| Formula | Symmetry | System | Theory | DOS near EF (about ±0.4 eV) [states/eV per atom] |
|---|---|---|---|---|
| orthorhombic Sc6NiZn5 | Cmmm | neutral Zn-on-Sc antisite defect (next to 1 Ni, 6 Sc and 7 Zn), 36-atom supercell | HISS | 0.450 |